formula	symmetry	theory	absorption of a small sphere in water (400 to 700 nm) [μm²/μm³]	absorption of a small sphere in water (700 to 1350 nm) [μm²/μm³]
BaNbAs	P4/nmm	r2SCAN+rVV10	14	9.2
LaMg2InGe	I4mm	r2SCAN	15	6.6